Simulation summary

* Pd2CaSiAs in I4mm: DFT-r2SCAN interband ε_2 at 3 eV 10, interband ε_2 at 5 eV 5.8